Relaxed structures from a DFT study of Si on Al's site next to Zr on Al's site in AlN (P63mc)

They can include metastable forms, forms that only their symmetry keeps from distorting, and reference structures, such as a clean host or a free molecule. Many lattices were held, and may come from another functional. Learned potentials proposed many of the starting structures, and made any amorphous part.

A supercell with the defect (34 Al, 36 N, 1 Si and 1 Zr atoms, net moment 2 μB), relaxed in r2SCAN:
72
Lattice="-7.7678 -2.6908 -4.9789 7.7678 2.6908 -4.9789 4.6607 -8.0725 4.9789" pbc="T T T"
N -1.555 -0.891 -8.059
N 1.533 -0.894 -8.083
Al -0.005 -1.779 -7.476
N -1.554 -4.473 -5.573
N 1.527 -4.531 -5.582
N 2.843 -1.927 -5.629
N -3.113 -1.799 -5.563
N -0.061 -1.805 -5.593
N 4.646 1.176 -5.645
N 4.686 -4.451 -5.542
Zr 4.689 -0.914 -5.329
Al 1.548 -6.302 -4.974
Al 4.68 -6.259 -4.966
Al -3.103 -3.58 -4.967
Al -0.004 -3.591 -4.987
Al 3.063 -3.63 -4.97
Al -1.573 -0.888 -4.992
Al 1.474 -0.913 -4.959
Al 6.219 1.837 -4.965
N 7.804 -0.898 -3.163
N -4.655 -6.307 -3.099
N -1.539 -6.275 -3.083
N 1.558 -6.277 -3.066
N 4.668 -6.277 -3.071
N 7.745 -6.269 -3.1
N 0.012 -3.592 -3.106
N 3.103 -3.599 -3.068
N 6.227 -3.594 -3.065
N -1.524 -0.874 -3.098
N 1.527 -0.909 -3.053
N -3.134 -3.564 -3.041
N 4.672 -0.904 -3.032
Al 0.003 -7.182 -2.486
Al 3.114 -7.169 -2.486
Al 6.22 -7.183 -2.485
Al -3.088 -7.142 -2.47
Al -4.704 -4.525 -2.507
Al -1.527 -4.491 -2.46
Al 1.547 -4.48 -2.497
Al 4.668 -4.484 -2.49
Al 7.77 -4.493 -2.472
Al -0.022 -1.829 -2.493
Al 3.119 -1.787 -2.503
Al 6.199 -1.796 -2.503
Al 9.349 -1.818 -2.485
Al -3.099 -1.726 -2.526
Al 4.655 0.878 -2.497
N -1.569 -9.887 -0.595
N 0.04 -7.232 -0.595
N 3.109 -7.156 -0.59
N 6.207 -7.185 -0.579
N -1.148 -4.61 -0.574
N 4.671 -4.482 -0.595
N 7.743 -4.454 -0.583
N 10.914 -4.455 -0.586
N 1.562 -4.433 -0.555
N 3.114 -1.794 -0.583
N 0.002 -1.926 -0.545
Al -0.003 -9.002 -0.007
Al -1.473 -6.334 0.031
Al 1.552 -6.293 0.007
Al 4.664 -6.267 0.009
Al 7.733 -6.23 0.016
Si 0.1 -3.625 0.034
Al 3.153 -3.573 0.004
Al 6.213 -3.566 0.004
Al 1.567 -0.909 -0.002
N 1.556 -6.291 1.899
N 4.668 -6.254 1.908
N 7.76 -6.281 1.907
Al 3.126 -7.164 2.492
Al 6.207 -7.179 2.486

A supercell with the defect (34 Al, 36 N, 1 Si and 1 Zr atoms, net moment 2 μB), relaxed in HSE06:
72
Lattice="-7.7678 -2.6908 -4.9789 7.7678 2.6908 -4.9789 4.6607 -8.0725 4.9789" pbc="T T T"
N -1.555 -0.89 -8.055
N 1.533 -0.894 -8.084
Al -0.005 -1.78 -7.478
N -1.553 -4.473 -5.57
N 1.527 -4.534 -5.584
N 2.841 -1.933 -5.626
N -3.114 -1.8 -5.555
N -0.061 -1.804 -5.594
N 4.651 1.179 -5.646
N 4.686 -4.448 -5.543
Zr 4.682 -0.909 -5.328
Al 1.547 -6.304 -4.976
Al 4.681 -6.257 -4.966
Al -3.101 -3.581 -4.961
Al 0 -3.59 -4.991
Al 3.061 -3.631 -4.967
Al -1.573 -0.888 -4.992
Al 1.476 -0.915 -4.958
Al 6.219 1.838 -4.962
N 7.8 -0.901 -3.17
N -4.654 -6.306 -3.097
N -1.539 -6.281 -3.086
N 1.557 -6.276 -3.066
N 4.669 -6.276 -3.071
N 7.743 -6.27 -3.101
N 0.018 -3.589 -3.11
N 3.104 -3.6 -3.065
N 6.228 -3.59 -3.068
N -1.524 -0.876 -3.097
N 1.529 -0.908 -3.051
N -3.117 -3.572 -3.021
N 4.668 -0.902 -3.025
Al 0.005 -7.184 -2.486
Al 3.114 -7.168 -2.485
Al 6.22 -7.184 -2.483
Al -3.09 -7.147 -2.472
Al -4.706 -4.523 -2.501
Al -1.51 -4.5 -2.48
Al 1.549 -4.48 -2.496
Al 4.669 -4.483 -2.491
Al 7.769 -4.493 -2.473
Al -0.018 -1.826 -2.494
Al 3.121 -1.786 -2.501
Al 6.194 -1.793 -2.504
Al 9.348 -1.819 -2.488
Al -3.103 -1.724 -2.524
Al 4.655 0.876 -2.495
N -1.57 -9.887 -0.595
N 0.038 -7.228 -0.595
N 3.108 -7.155 -0.589
N 6.208 -7.186 -0.577
N -1.161 -4.599 -0.594
N 4.669 -4.482 -0.595
N 7.742 -4.455 -0.584
N 10.916 -4.454 -0.585
N 1.555 -4.432 -0.553
N 3.115 -1.793 -0.576
N 0 -1.927 -0.547
Al -0.005 -9 -0.008
Al -1.475 -6.327 0.027
Al 1.551 -6.293 0.007
Al 4.665 -6.268 0.009
Al 7.738 -6.232 0.016
Si 0.093 -3.623 0.029
Al 3.15 -3.573 0.004
Al 6.212 -3.568 0
Al 1.566 -0.909 -0.003
N 1.556 -6.292 1.899
N 4.668 -6.257 1.907
N 7.762 -6.281 1.908
Al 3.126 -7.166 2.493
Al 6.208 -7.179 2.486

A supercell with the defect (34 Al, 36 N, 1 Si and 1 Zr atoms, net moment 2 μB), relaxed in PBEsol:
72
Lattice="-7.7678 -2.6908 -4.9789 7.7678 2.6908 -4.9789 4.6607 -8.0725 4.9789" pbc="T T T"
N -1.554 -0.89 -8.053
N 1.534 -0.895 -8.084
Al -0.003 -1.781 -7.475
N -1.554 -4.471 -5.574
N 1.529 -4.533 -5.582
N 2.856 -1.924 -5.62
N -3.113 -1.803 -5.561
N -0.056 -1.803 -5.592
N 4.65 1.167 -5.641
N 4.685 -4.447 -5.542
Zr 4.681 -0.905 -5.329
Al 1.549 -6.306 -4.974
Al 4.68 -6.256 -4.965
Al -3.101 -3.581 -4.956
Al 0.001 -3.589 -4.991
Al 3.065 -3.632 -4.964
Al -1.573 -0.887 -4.994
Al 1.478 -0.911 -4.951
Al 6.224 1.834 -4.959
N 7.8 -0.9 -3.162
N -4.656 -6.306 -3.099
N -1.538 -6.281 -3.088
N 1.558 -6.277 -3.065
N 4.67 -6.278 -3.069
N 7.744 -6.271 -3.102
N 0.017 -3.591 -3.109
N 3.105 -3.6 -3.063
N 6.228 -3.591 -3.064
N -1.524 -0.875 -3.099
N 4.669 -0.903 -3.057
N -3.118 -3.574 -3.021
N 1.527 -0.909 -3.047
Al 0.004 -7.183 -2.487
Al 3.115 -7.168 -2.484
Al 6.222 -7.186 -2.482
Al -3.09 -7.142 -2.471
Al -4.704 -4.523 -2.506
Al -1.513 -4.499 -2.483
Al 1.548 -4.481 -2.496
Al 4.669 -4.485 -2.49
Al 7.771 -4.495 -2.473
Al -0.023 -1.828 -2.491
Al 3.121 -1.785 -2.507
Al 6.196 -1.792 -2.508
Al 9.348 -1.819 -2.487
Al -3.101 -1.727 -2.528
Al 4.656 0.875 -2.5
N -1.571 -9.885 -0.595
N 0.036 -7.226 -0.595
N 3.107 -7.154 -0.588
N 6.207 -7.186 -0.576
N -1.18 -4.592 -0.589
N 4.67 -4.483 -0.595
N 7.745 -4.458 -0.583
N 10.915 -4.457 -0.585
N 1.553 -4.433 -0.556
N 3.118 -1.791 -0.583
N 0 -1.924 -0.545
Al -0.005 -9.001 -0.01
Al -1.479 -6.328 0.031
Al 1.549 -6.29 0.007
Al 4.664 -6.267 0.01
Al 7.734 -6.235 0.021
Si 0.089 -3.621 0.034
Al 3.15 -3.573 0
Al 6.212 -3.567 -0.003
Al 1.566 -0.908 -0.006
N 1.555 -6.292 1.9
N 4.668 -6.254 1.909
N 7.761 -6.282 1.912
Al 3.125 -7.165 2.493
Al 6.207 -7.179 2.488

A supercell with the defect (34 Al, 36 N, 1 Si and 1 Zr atoms, net moment 2 μB), relaxed in RPBE:
72
Lattice="-7.7678 -2.6908 -4.9789 7.7678 2.6908 -4.9789 4.6607 -8.0725 4.9789" pbc="T T T"
N -1.555 -0.891 -8.055
N 1.535 -0.895 -8.084
Al -0.003 -1.78 -7.475
N -1.554 -4.471 -5.575
N 1.527 -4.534 -5.582
N 2.847 -1.927 -5.62
N -3.113 -1.801 -5.563
N -0.06 -1.804 -5.592
N 4.649 1.174 -5.641
N 4.686 -4.449 -5.54
Zr 4.682 -0.908 -5.327
Al 1.549 -6.306 -4.974
Al 4.681 -6.257 -4.965
Al -3.101 -3.58 -4.963
Al 0 -3.59 -4.99
Al 3.064 -3.634 -4.966
Al -1.575 -0.886 -4.994
Al 1.473 -0.911 -4.952
Al 6.225 1.836 -4.962
N 7.801 -0.899 -3.16
N -4.655 -6.306 -3.099
N -1.538 -6.278 -3.087
N 1.558 -6.277 -3.065
N 4.67 -6.278 -3.069
N 7.744 -6.271 -3.101
N 0.015 -3.592 -3.108
N 3.105 -3.6 -3.064
N 6.228 -3.592 -3.064
N -1.524 -0.873 -3.098
N -3.124 -3.57 -3.034
N 1.525 -0.909 -3.047
N 4.67 -0.903 -3.049
Al 0.004 -7.183 -2.487
Al 3.115 -7.168 -2.485
Al 6.222 -7.186 -2.482
Al -3.089 -7.14 -2.469
Al -4.702 -4.523 -2.505
Al -1.521 -4.495 -2.475
Al 1.547 -4.481 -2.497
Al 4.669 -4.485 -2.49
Al 7.771 -4.495 -2.473
Al -0.025 -1.83 -2.491
Al 3.119 -1.787 -2.507
Al 6.198 -1.794 -2.508
Al 9.349 -1.819 -2.486
Al -3.1 -1.727 -2.528
Al 4.655 0.877 -2.501
N -1.571 -9.887 -0.595
N 0.038 -7.23 -0.596
N 3.108 -7.154 -0.588
N 6.207 -7.187 -0.576
N -1.166 -4.601 -0.583
N 4.672 -4.483 -0.595
N 7.743 -4.456 -0.583
N 10.916 -4.455 -0.585
N 1.56 -4.433 -0.556
N 3.117 -1.792 -0.585
N 0.001 -1.924 -0.544
Al -0.005 -9.003 -0.009
Al -1.476 -6.332 0.03
Al 1.55 -6.29 0.007
Al 4.664 -6.266 0.011
Al 7.732 -6.233 0.019
Si 0.096 -3.622 0.034
Al 3.153 -3.572 0.001
Al 6.212 -3.565 -0.001
Al 1.567 -0.908 -0.005
N 1.555 -6.291 1.9
N 4.668 -6.252 1.91
N 7.761 -6.283 1.91
Al 3.126 -7.164 2.492
Al 6.206 -7.178 2.487
